Q: What does PBEsol give for TiN (space group Fm-3m) (in hydrostatic tension)?
A: The hydrostatic tensile stress at a mean linear strain of 0.8% is 6.83 GPa, the hydrostatic tensile stress at a mean linear strain of 2% is 15.7 GPa and the hydrostatic tensile stress at a mean linear strain of 4% is 27.5 GPa.

Q: What does PBEsol give for C (space group Fd3̄m) (in hydrostatic tension)?
A: The hydrostatic tensile stress at a mean linear strain of 12% is 79.8 GPa, the hydrostatic tensile stress at a mean linear strain of 14% is 82.8 GPa, the hydrostatic tensile stress at a mean linear strain of 16% is 84.2 GPa, the hydrostatic tensile stress at a mean linear strain of 18% is 84.3 GPa, the hydrostatic tensile stress at a mean linear strain of 20% is 83.3 GPa and the hydrostatic tensile stress at a mean linear strain of 22% is 81.5 GPa.

Q: What does RPBE give for W (space group Im3̄m) (in hydrostatic tension)?
A: The hydrostatic tensile stress at a mean linear strain of 0.8% is 6.72 GPa, the hydrostatic tensile stress at a mean linear strain of 2% is 15.5 GPa, the hydrostatic tensile stress at a mean linear strain of 4% is 27.0 GPa, the hydrostatic tensile stress at a mean linear strain of 6% is 35.4 GPa, the hydrostatic tensile stress at a mean linear strain of 8% is 41.2 GPa and the hydrostatic tensile stress at a mean linear strain of 10% is 45.1 GPa.

Task: estimate the PBEsol result for Ru (space group P63/mmc) (in hydrostatic tension) (remark: past the first instability in r2SCAN).
Answer: hydrostatic tensile stress at a mean linear strain of 10% 48.8 GPa, hydrostatic tensile stress at a mean linear strain of 12% 50.6 GPa, hydrostatic tensile stress at a mean linear strain of 14% 50.9 GPa, hydrostatic tensile stress at a mean linear strain of 16% 50.3 GPa and hydrostatic tensile stress at a mean linear strain of 18% 49.0 GPa

Q: What does PBEsol give for Al (space group Fm3̄m) (in hydrostatic tension)?
A: The hydrostatic tensile stress at a mean linear strain of 0.8% is 1.86 GPa, the hydrostatic tensile stress at a mean linear strain of 2% is 4.26 GPa, the hydrostatic tensile stress at a mean linear strain of 4% is 7.37 GPa, the hydrostatic tensile stress at a mean linear strain of 6% is 9.55 GPa, the hydrostatic tensile stress at a mean linear strain of 8% is 11.0 GPa and the hydrostatic tensile stress at a mean linear strain of 10% is 11.9 GPa.

Task: estimate the RPBE result for Si3N4 (space group P63/m) (β-Si3N4-type structure, in hydrostatic tension).
Answer: hydrostatic tensile stress at a mean linear strain of 12% 37.7 GPa, hydrostatic tensile stress at a mean linear strain of 12.5% 37.8 GPa and hydrostatic tensile stress at a mean linear strain of 12.8% 37.6 GPa

Task: estimate the r2SCAN result for Si (space group Fd3̄m) (in hydrostatic tension).
Answer: hydrostatic tensile stress at a mean linear strain of 0.8% 2.22 GPa, hydrostatic tensile stress at a mean linear strain of 2% 5.10 GPa, hydrostatic tensile stress at a mean linear strain of 4% 8.89 GPa, hydrostatic tensile stress at a mean linear strain of 6% 11.6 GPa, hydrostatic tensile stress at a mean linear strain of 8% 13.5 GPa and hydrostatic tensile stress at a mean linear strain of 10% 14.7 GPa

Q: What does r2SCAN give for MoSi2 (space group I4/mmm) (C11b structure, in hydrostatic tension)?
A: The hydrostatic tensile stress at a mean linear strain of 0.8% is 4.91 GPa, the hydrostatic tensile stress at a mean linear strain of 2% is 11.3 GPa, the hydrostatic tensile stress at a mean linear strain of 4% is 19.6 GPa, the hydrostatic tensile stress at a mean linear strain of 6% is 25.4 GPa, the hydrostatic tensile stress at a mean linear strain of 8% is 29.4 GPa and the hydrostatic tensile stress at a mean linear strain of 10% is 31.8 GPa.

Task: estimate the PBEsol result for InP (space group F4̄3m) (in hydrostatic tension).
Answer: hydrostatic tensile stress at a mean linear strain of 0.8% 1.51 GPa, hydrostatic tensile stress at a mean linear strain of 2% 3.44 GPa, hydrostatic tensile stress at a mean linear strain of 4% 5.93 GPa, hydrostatic tensile stress at a mean linear strain of 6% 7.69 GPa, hydrostatic tensile stress at a mean linear strain of 8% 8.86 GPa and hydrostatic tensile stress at a mean linear strain of 10% 9.58 GPa